First-principles data

outward diffusion of B at the stepped Rh(211) surface, 1.4 B atoms/nm², from its most stable site up to 2.15 Å deep to that on the surface | rev-vdW-DF2 (remark: not checked against measurements) | overall activation barrier E_a (not ZPE-corrected) 0.55 eV | ZPE correction to E_a -0.04 eV | rate prefactor ν at 300 °C 1.2e+13 s⁻¹
diffusion of subsurface O toward the stepped Ru(101̄5) surface, 5 O* per cell, areal density 4.9 nm⁻², weakest-binding O emerging from its minimum-energy site ≤ 2.15 Å deep to its minimum-energy surface site, other O* staying adsorbed | r2SCAN+rVV10 on rescaled rev-vdW-DF2 geometries (remark: not checked against measurements) | overall activation barrier E_a (not ZPE-corrected) 0.09 eV
GaF3(01-12) at its fivefold site, ligand transfer F* + SOCl2 → Cl* + SOFCl, which hands Cl to a top Ga atom (originally bonded to 5 F), 2.01 nm² cell | RPBE//r2SCAN+rVV10 (remark: r2SCAN+rVV10 missed its lab check on barriers; a more strongly bound state lies off this path; the barrier may be largely the molecule's release from another site; the ligand ends on another atom) | overall barrier including desorption (largest rise from any state to a later one) 0.89 eV
P penetration into Pd(111), phosphorus at 1.7 atoms per nm², moving from its lowest energy minimum at depths up to 2.15 Å to its lowest at depths of 2.15 to 4.3 Å | rev-vdW-DF2 (remark: not checked against measurements) | overall activation barrier E_a (not ZPE-corrected) 3.26 eV | ZPE correction to E_a 0 eV | rate prefactor ν at 300 °C 4.9e+12 s⁻¹
inward diffusion of O at the stepped Ir(211) surface, the most weakly bound atom of an adsorbed layer of 15.1 O atoms/nm² (11 per cell), with the others left on the surface, from its most stable site up to 2.15 Å deep to that 2.15 to 4.3 Å deep | r2SCAN+rVV10 on rescaled rev-vdW-DF2 geometries (remark: not checked against measurements) | overall activation barrier E_a (not ZPE-corrected) 4.09 eV
Cl-terminated Si(100)-(2×1), one Cl per dimer atom, etch step (*Si)SiCl3 + F(g) → *Si• + SiCl3F(g) (F• breaking the last Si-Si back bond; once the site has reacted with 2 Cl2), 1.18 nm² supercell | RPBE//r2SCAN+rVV10 (remark: r2SCAN+rVV10 missed its lab check on barriers; includes the strain of a crowded layer; no saddle was found; semilocal DFT tends to lower or remove radicals' barriers) | overall barrier including desorption (largest rise from any state to a later one) 0.00 eV
α-AlF3(01-12) with one added AlF3 unit, ligand transfer F* + Si(CH3)3(NMe2) → NMe2* + SiF(CH3)3, which hands NMe2 to the added Al atom (originally bonded to 5 F), 1.92 nm² cell | ωB97M-V//r2SCAN+rVV10 (remark: r2SCAN+rVV10 missed its lab check on barriers; the product has a lower form) | overall barrier including desorption (largest rise from any state to a later one) 2.41 eV
β-phase ZrF₄(100) with a single added ZrF₄ unit, ligand transfer F* + Zn(C2H5)2 → C2H5* + ZnF(C2H5), which hands C2H5 to the added Zr atom (originally bonded to 6 F), 1.54 nm² supercell | rev-vdW-DF2//r2SCAN+rVV10 (remark: r2SCAN+rVV10 missed its lab check on barriers; a lower path may exist; the product has a lower form) | overall barrier including desorption (largest rise from any state to a later one) 2.04 eV
penetration of atomic chlorine into the aluminum-terminated (110) surface of Al₃Ta, Cl at 1.4 atoms/nm², initial state the most stable surface site, final state the most stable site 2.15–5 Å beneath the surface | r2SCAN+rVV10 on rescaled rev-vdW-DF2 geometries (remark: not checked against measurements; the saddle leads to a state with a displaced host atom) | overall activation barrier E_a (not ZPE-corrected) 7.62 eV
F out-diffusion at Al-terminated NiAl(100), weakest-bound of 3 F adatoms per supercell (4.5 atoms/nm²), from its preferred site 2.15 to 4.3 Å below the surface to its preferred subsurface site in the top 2.15 Å, others still adsorbed | BEEF-vdW on rescaled rev-vdW-DF2 geometries (remark: not checked against measurements) | overall activation barrier E_a (not ZPE-corrected) 0.14 eV
surface-fluorinated wurtzite ZnO(101̄0), θ(F) = 11.9 nm⁻², ligand transfer F* + Zn(acac)2 → acac* + ZnF(acac), which hands acac to a top Zn atom (originally bonded to 4 F and 1 O), 1.34 nm² supercell | rev-vdW-DF2//r2SCAN+rVV10 (remark: r2SCAN+rVV10 missed its lab check on barriers; a higher saddle may lie on the way; a lower path may exist; a more strongly bound state lies off this path; the saddle may be that of another motion; the surface is metastable, as it has a lower form) | overall barrier including desorption (largest rise from any state to a later one) 1.46 eV
nitrogen ingress at the Al/Ru-terminated (110) face of RuAl, nitrogen coverage 1.3 nm⁻², from the most favorable site on the surface to the most favorable one at most 2.15 Å beneath it | r2SCAN+rVV10 on rescaled rev-vdW-DF2 geometries (remark: not checked against measurements; the slab may have a lower magnetic state) | overall activation barrier E_a (not ZPE-corrected) 1.67 eV
low-cristobalite SiO₂(101) with 4.9 single silanol groups per square nanometre, reaction O-H* + Co(MeCp)2 → O-Co(MeCp)* + MeCpH (first ligand exchange), 1.63 nm² supercell | RPBE//r2SCAN+rVV10 (remark: r2SCAN+rVV10 missed its lab check on barriers; a spin crossing wasn't calculated; its electronic state is in doubt) | overall energy barrier including desorption (largest rise from any state to a later one) 1.48 eV
S penetration into Cu(100), S at 1.7 atoms/nm², initial state the most stable surface site, final state the most stable site 2.15–4.3 Å beneath the surface | rev-vdW-DF2 (remark: not checked against measurements; the saddle leads to a state with a displaced host atom) | overall activation barrier E_a (not ZPE-corrected) 4.24 eV | ZPE correction to E_a 0 eV | rate prefactor ν at 300 °C 2.6e+12 s⁻¹
β-phase Si₃N₄(0001) with mixed surface termination, 6.0 NH₂ plus 6.0 NH per nm², etch step (*N)2(*NH)SiF + HF(g) + NH3(g) → (*N)(*NH)SiF2 + *NH + NH3(g) (HF breaking the Si-N back bond (to *N), with NH3 as the proton's relay), 1.50 nm² supercell | RPBE//r2SCAN+rVV10 (remark: r2SCAN+rVV10 missed its lab check on barriers; a better way to the gas may need less; a higher saddle may lie on the way; the saddle covers only a later part of the step) | overall barrier including desorption (largest rise from any state to a later one) 1.39 eV
hydroxylated m-HfO₂(001) (7.6 bridging OH nm⁻²), reaction O-H* + Ta(NMe2)5 → O-Ta(NMe2)4* + HNMe2 (first ligand exchange), 1.06 nm² supercell | RPBE//r2SCAN+rVV10 (remark: r2SCAN+rVV10 missed its lab check on barriers; the path ends above the lowest product, and the step's own rise may be far lower) | overall energy barrier including desorption (largest rise from any state to a later one) 2.87 eV